Calculations on Ca2Pd2Al [C2/c] with r2SCAN yield a field gradient Vzz (Ca) of 2.52 ×10²¹ V/m², a field gradient's asymmetry (Ca) of 0.92, a quadrupole coupling size (Ca) of 2.48 MHz, a highest NQR line (Ca) of 0.483 MHz, a field gradient Vzz (Al) of -1.69 ×10²¹ V/m² and a field gradient's asymmetry (Al) of 0.40.